transition-state theory on RPBE//r2SCAN+rVV10 predicts that the reaction PH2C(CH3)3(g) → PHC(CH3)3* + H* (dissociative adsorption) at the two atoms of one dimer (bare As and bare As) on clean InAs(001)-(2×4)β2 (the dimer is a top one, 2.96 nm² cell) (remark: r2SCAN+rVV10 missed its lab check on barriers; the adsorbed state is at another site) has a log10 of the rate constant of crossing the barrier in s⁻¹ (from the adsorbed state, 400 °C) of 1.2.